1. GaAlPAs (space group P3m1), neutral arsenic-on-aluminum antisite (As_Al), 36-atom cell, from the pure elements: PBEsol+D3(BJ) (remark: doubtful: it includes the strain energy of another functional's geometry) formation enthalpy 2.32 eV